Computed values

Zn$_{4}$InGaO$_{7}$ (space group P6$_{3}$/mmc) was studied in r²SCAN, where its root mean square atomic displacement (O, ∥ c, 298 K) equals 0.081 angstrom and its root-mean-square displacement of oxygen perpendicular to the c axis at 298 K equals 0.078 angstrom.

CaTa$_{2}$O$_{6}$ (calcium metatantalate) (space group P4$_{2}$/mnm) was studied in r²SCAN, where its root mean square atomic displacement (Ca, ∥ c, 298 K) equals 0.064 angstrom, its root-mean-square displacement of calcium perpendicular to the c axis at 298 K equals 0.094 angstrom, its root mean square atomic displacement (Ta, ∥ c, 298 K) equals 0.056 angstrom, its root-mean-square displacement of tantalum perpendicular to the c axis at 298 K equals 0.077 angstrom, its root mean square atomic displacement (O, ∥ c, 298 K) equals 0.076 angstrom and its root-mean-square displacement of oxygen perpendicular to the c axis at 298 K equals 0.087 angstrom.

Within r²SCAN, Ga$_{2}$SnO$_{4}$ (space group Ama2) is found to have an rms displacement of O along the a axis at 298 K of 0.132 angstrom, a b-axis RMS displacement of O at 298 K of 0.117 angstrom and a root mean square atomic displacement (O, ∥ c, 298 K) of 0.093 angstrom.

Within r²SCAN, Cu2MnInS4 (space group I-42m) is found to have a root mean square atomic displacement (S, ∥ c, 298 K) of 0.102 angstrom and a root-mean-square displacement of sulfur perpendicular to the c axis at 298 K of 0.104 angstrom.

RbTbS$_{2}$ (space group R-3m) was studied in r2SCAN+rVV10, where its root mean square atomic displacement (Rb, ∥ c, 298 K) equals 0.107 angstrom, its root-mean-square displacement of rubidium perpendicular to the c axis at 298 K equals 0.127 angstrom, its root mean square atomic displacement (Tb, ∥ c, 298 K) equals 0.093 angstrom, its root-mean-square displacement of terbium perpendicular to the c axis at 298 K equals 0.081 angstrom, its root mean square atomic displacement (S, ∥ c, 298 K) equals 0.092 angstrom and its root-mean-square displacement of sulfur perpendicular to the c axis at 298 K equals 0.091 angstrom.

Sr$_{2}$Mn$_{3}$Sb$_{2}$O$_{2}$ (space group I4/mmm) was studied in r²SCAN, where its root mean square atomic displacement (Sr, ∥ c, 298 K) equals 0.095 angstrom, its root-mean-square displacement of strontium perpendicular to the c axis at 298 K equals 0.096 angstrom, its root mean square atomic displacement (Mn, ∥ c, 298 K) equals 0.111 angstrom, its root-mean-square displacement of manganese perpendicular to the c axis at 298 K equals 0.090 angstrom, its root mean square atomic displacement (Sb, ∥ c, 298 K) equals 0.090 angstrom and its root-mean-square displacement of antimony perpendicular to the c axis at 298 K equals 0.091 angstrom.

Within r²SCAN, ordered Ga$_{0.5}$Al$_{0.5}$N (space group Pmc2$_{1}$) is found to have an rms displacement of N along the a axis at 298 K of 0.060 angstrom, a b-axis RMS displacement of N at 298 K of 0.059 angstrom and a root mean square atomic displacement (N, ∥ c, 298 K) of 0.060 angstrom.

Within r²SCAN, SrNb$_{5}$O$_{8}$ (space group P4/m) is found to have a root mean square atomic displacement (Sr, ∥ c, 298 K) of 0.114 angstrom, a root-mean-square displacement of strontium perpendicular to the c axis at 298 K of 0.139 angstrom, a root mean square atomic displacement (Nb, ∥ c, 298 K) of 0.051 angstrom, a root-mean-square displacement of niobium perpendicular to the c axis at 298 K of 0.057 angstrom, a root mean square atomic displacement (O, ∥ c, 298 K) of 0.076 angstrom and a root-mean-square displacement of oxygen perpendicular to the c axis at 298 K of 0.073 angstrom.

Ba3Sn2 (space group P43212) was studied in r²SCAN, where its root mean square atomic displacement (Ba, ∥ c, 298 K) equals 0.126 angstrom, its root-mean-square displacement of barium perpendicular to the c axis at 298 K equals 0.133 angstrom, its root mean square atomic displacement (Sn, ∥ c, 298 K) equals 0.112 angstrom and its root-mean-square displacement of tin perpendicular to the c axis at 298 K equals 0.118 angstrom.

YCuOTe (space group P4/nmm) was studied in r²SCAN, where its root mean square atomic displacement (Te, ∥ c, 298 K) equals 0.102 angstrom and its root-mean-square displacement of tellurium perpendicular to the c axis at 298 K equals 0.106 angstrom.

Within r²SCAN, BiNbO4 (space group P-1) is found to have an rms displacement of Bi along the a axis at 298 K of 0.087 angstrom, a b-axis RMS displacement of Bi at 298 K of 0.085 angstrom, a root mean square atomic displacement (Bi, ∥ c, 298 K) of 0.090 angstrom, an rms displacement of Nb along the a axis at 298 K of 0.067 angstrom, a b-axis RMS displacement of Nb at 298 K of 0.069 angstrom and a root mean square atomic displacement (Nb, ∥ c, 298 K) of 0.065 angstrom.

CuAuGa2O4 (space group P-6m2) was studied in r²SCAN, where its root mean square atomic displacement (Cu, ∥ c, 298 K) equals 0.059 angstrom, its root-mean-square displacement of copper perpendicular to the c axis at 298 K equals 0.114 angstrom, its root mean square atomic displacement (Au, ∥ c, 298 K) equals 0.061 angstrom, its root-mean-square displacement of gold perpendicular to the c axis at 298 K equals 0.078 angstrom, its root mean square atomic displacement (Ga, ∥ c, 298 K) equals 0.072 angstrom and its root-mean-square displacement of gallium perpendicular to the c axis at 298 K equals 0.060 angstrom.

CuTi$_{2}$O$_{2}$(PO$_{4}$)$_{2}$ (space group P2$_{1}$/c) was studied in r²SCAN, where its rms displacement of P along the a axis at 298 K equals 0.063 angstrom, its b-axis RMS displacement of P at 298 K equals 0.065 angstrom, its root mean square atomic displacement (P, ∥ c, 298 K) equals 0.070 angstrom, its rms displacement of O along the a axis at 298 K equals 0.089 angstrom, its b-axis RMS displacement of O at 298 K equals 0.094 angstrom and its root mean square atomic displacement (O, ∥ c, 298 K) equals 0.097 angstrom.

Within r²SCAN, Ga2Al2GeO8 (space group C2/m) is found to have an rms displacement of Ga along the a axis at 298 K of 0.065 angstrom, a b-axis RMS displacement of Ga at 298 K of 0.052 angstrom, a root mean square atomic displacement (Ga, ∥ c, 298 K) of 0.064 angstrom, an rms displacement of Al along the a axis at 298 K of 0.061 angstrom, a b-axis RMS displacement of Al at 298 K of 0.056 angstrom and a root mean square atomic displacement (Al, ∥ c, 298 K) of 0.059 angstrom.

Within r2SCAN+rVV10, PtSnS4 (space group P2/m) is found to have an rms displacement of Pt along the a axis at 298 K of 0.062 angstrom, a b-axis RMS displacement of Pt at 298 K of 0.060 angstrom, a root mean square atomic displacement (Pt, ∥ c, 298 K) of 0.095 angstrom, an rms displacement of Sn along the a axis at 298 K of 0.072 angstrom, a b-axis RMS displacement of Sn at 298 K of 0.071 angstrom and a root mean square atomic displacement (Sn, ∥ c, 298 K) of 0.124 angstrom.

Within r²SCAN, langasite-type BNGS is found to have a root mean square atomic displacement (Si, ∥ c, 298 K) of 0.071 angstrom, a root-mean-square displacement of silicon perpendicular to the c axis at 298 K of 0.072 angstrom, a root mean square atomic displacement (O, ∥ c, 298 K) of 0.092 angstrom and a root-mean-square displacement of oxygen perpendicular to the c axis at 298 K of 0.100 angstrom.